Calculated properties

Formula, Symmetry, System, Method, Remark, Result
clean (110) facet of W, -, "tetrakis(dimethylamido)hafnium adsorbed on a full inhibitor layer of pyrrole (bound by pyrrole → C4H4N* + ½ H2; 4.7 per nm²), less one molecule per cell,, 1.48 nm² cell", rev-vdW-DF2//r2SCAN+rVV10, not checked against measurements, molecular adsorption energy (negative if bound) -0.97 eV
wurtzite ZnO, -, "zinc vacancies, charge -2, no free-carrier scattering, 1e20 defects/cm³, averaged over directions", HSE06 (partly with r2SCAN force constants) + T-matrix and Boltzmann transport, "the same calculation in r2SCAN missed its lab check on dopants that give free carriers; the defect's scattering is probably a little low; a lower structure may have been missed; this charge state may not be the stable one; rough, as an atom is too loosely held to be harmonic", reduction of the lattice thermal conductivity at 300 K 52 %; added thermal resistivity at 300 K 20 m K/kW
dissociative ionization of gaseous NbO₂Cl into NbOCl + O⁺ + 2 e⁻ by electron impact, -, -, r2SCAN-D4//ωB97X-D3(BJ), not checked against measurements, thermochemical threshold energy at 0 K 20.52 eV
F at the Mo(110)/TaN(0001) coincidence interface with N-terminated WC-type TaN, -, "one solute atom per 1.05 nm², matched at 15:14 surface cells, rotated by 0.4°, TaN strained by 1.4% and -0.7%", DFT-PBEsol, "the same calculation in r2SCAN missed its lab check; an idealized interface, with no sites tried inside the TaN; the fracture surfaces are metastable", Rice-Wang change in the work of separation per solute atom (negative if embrittling) (solute on the TaN fracture surface) -4.75 eV
bare Cu(100), -, "ordered monolayer of the sulfonic acid C18H38O3S (R-SO3H → RSO3* + ½ H2, R = octadecyl), 3.94 molecules per nm², 1 per cell", optB88-vdW on rev-vdW-DF2 geometries, not checked against measurements; noisy by about 0.05 eV, work function of the uncoated surface 4.88 eV
BaCuBi, P6₃/mmc, r2SCAN structure, r2SCAN + spin-orbit coupling, "without dispersion, so weakly bound layers or chains may lie too far apart; its Fermi surface is small, so slight doping could change this greatly; it has a gap, or nearly one, in some functional, so may be no metal", ballistic conductance per area (across the (0001) plane) 0.0138 ×10¹⁵ S/m²; ballistic conductance per area (across the (10-10) plane) 0.0269 ×10¹⁵ S/m²; ballistic conductance per area (across the (11-20) plane) 0.0270 ×10¹⁵ S/m²; ballistic conductance per area (across the (10-11) plane) 0.0254 ×10¹⁵ S/m²
loss of neutral NH₂ on electron ionization of gas-phase As(NH₂) to leave As⁺ and 2 free electrons, -, -, CCSD(T)//ωB97X-D3(BJ), not checked against measurements; a ground state's spin is unsure; an atom's spin-orbit lowering may be too small, thermochemical threshold energy at 0 K 12.29 eV
zircon-type HfSiO₄, -, "V_O defect, in its lowest form at each charge", DD-r2SCAN, not checked against measurements, transition level above valence band (+2/0) 4.08 eV; pressure coefficient of the transition level's height above the valence band (+2/0) -17 meV/GPa; pressure coefficient of the transition level's depth below the conduction band (+2/0) 41 meV/GPa
clean Co(0001) single-crystal surface, -, "ordered monolayer of the phosphonic acid C11H25O4P (R-PO(OH)2 → RPO3H* + ½ H2, R = 11-hydroxyundecyl), 3.81 molecules per nm², 1 per cell", optB88-vdW on rev-vdW-DF2 geometries, this kind of calculation missed its lab check; such changes were mostly too negative; noisy by about 0.05 eV, change in work function on coating -1.66 eV
wurtzite AlN, P63mc, "vacancy of N, charge 0, spin 1/2, about Cs symmetry, nucleus: Al with 3 N at 1.89 to 1.93 Å, 3.12 Å from the atom with the most spin, mean of 3 alike", DFT-HSE06, the isotropic part lacks core polarization, isotropic ²⁷Al hyperfine coupling a 163 MHz; axial ²⁷Al hyperfine coupling b (A∥ = a + 2b) 14.0 MHz
gas-phase ion-pair formation e⁻ + OiPr → iPr⁺ + O⁻ + e⁻, -, parent molecule: isopropoxyl radical, CCSD(T)//ωB97X-D3(BJ), not checked against measurements, thermochemical threshold energy at 0 K 9.88 eV
clean (0001) facet of Ru, -, "RuO4 adsorbed on a full inhibitor layer of pivalic acid (bound by tBuCOOH → C5H9O2* + ½ H2; 3.8 per nm²), less one molecule per cell,, 1.57 nm² cell", transition-state theory on r2SCAN+rVV10, "not checked against measurements; the inhibitors move aside, over an unknown barrier; with estimated vibrations", Arrhenius activation energy of molecular desorption (250 °C) 4.75 eV; log10 of the prefactor of molecular desorption in s⁻¹ (250 °C) 17.7; log10 of the rate constant of molecular desorption in s⁻¹ (150 °C) -38.8; log10 of the rate constant of molecular desorption in s⁻¹ (250 °C) -28.0; log10 of the rate constant of molecular desorption in s⁻¹ (350 °C) -20.7